Simulation summary

When TiNb₂As(110) (I4̄, no. 82) (slab thickness = 14.4 Å) is calculated with DFT (PBEsol), the surface energy per unit area is 1.84 J/m^2. We ran hybrid DFT (HSE06) on Ba₃IrC₃N₃(0001) (P6₃/m, no. 176) (slab thickness = 11.4 Å) and found that its electron affinity χ is 1.51 eV. We ran DFT (LDA) on Ti₅Pd₂NiSi₈ (Pm, no. 6) (remark: doubtful: it includes the strain energy of another functional's geometry) and found that its E_f is -0.60 eV per atom. We ran TM on V2CrC2 (Cmc21) (remark: doubtful: it includes the strain energy of another functional's geometry) and found that its E_f is -0.43 eV per atom.